First-principles data

Within HSE, a sheet of ZrSe2 (on the lattice of SnSe2) is found to have a computed direct gap E_g,dir of 1.975 eV.
L12 MnPd3 (space group Pm-3m) was studied in r²SCAN+rVV10, where its magnetic moment per atom equals 1.24 Bohr magnetons per atom.
ordered Cd0.25Zn0.75S (space group P3m1) (under biaxial strain of +0.75% in the (10-10) plane) was studied in Stillinger-Weber (force field), where its mean atomic volume equals 21.1 Å3/atom.
Within MACE-MPA-0 (machine-learned potential), CeGa3B3 (space group R3m) is found to have an E_form of 0.14 eV per atom.